With HSE06 hybrid DFT, we obtain for Au on Si's site next to B on Si's site in diamond cubic Si in Fd-3m (charge +1, spin 1/2, about C3v symmetry, nucleus: Si with 1 B at 2.06 Å and 3 Si at 2.38 to 2.39 Å, 2.06 Å from the atom with the most spin, mean of 3 alike) (remark: sensitive to the k-mesh) a net spin on the atom (in its Voronoi cell) of 0.014 electrons, a net s spin on the atom (in its PAW sphere) of -0.002 electrons, a net p spin on the atom (in its PAW sphere) of -0.002 electrons and a net d spin on the atom (in its PAW sphere) of 0.007 electrons.

With DD-PBE0 on HSE06 geometries, we obtain for W on Hf's site in monoclinic HfO2 in P21/c (charge -2, spin 1, about C1 symmetry, nucleus: Hf with 7 O at 2.04 to 2.25 Å, 3.45 Å from the atom with the most spin) (remark: this charge is never the stable one) a net spin on the atom (in its Voronoi cell) of 0.009 electrons.

Calculations on B on Si's site next to interstitial H in 4H-SiC in P63mc (4H polytype, charge -1, spin 1/2, on the hexagonal site of Si, about C3v symmetry, nucleus: C with 4 Si at 1.88 to 1.89 Å, 3.55 Å from the atom with the most spin, mean of 3 alike) with r²SCAN on HSE06 geometries yield a net spin on the atom (in its Voronoi cell) of 0.003 electrons.

Calculations on C on Si's site next to a vacancy of Si in β-Si3N4 in P63/m (charge 0, spin 1, about C1 symmetry, nucleus: Si with 4 N at 1.72 to 1.74 Å, 1.72 Å from the atom with the most spin) with HSE06 hybrid DFT (remark: the ground state is unsure) yield a net spin on the atom (in its Voronoi cell) of 0.002 electrons, a net s spin on the atom (in its PAW sphere) of -0.003 electrons, a net p spin on the atom (in its PAW sphere) of -0.006 electrons and a net d spin on the atom (in its PAW sphere) of 0.008 electrons.

With PBEsol on HSE06 geometries, we obtain for Cu(Si) in alpha-quartz SiO₂ in P3₂21 (charge 0, spin 3/2, about C2 symmetry, nucleus: Cu with 4 O at 1.78 to 1.79 Å, part of the defect and with the most spin) a net spin on the atom (in its Voronoi cell) of 1.084 electrons.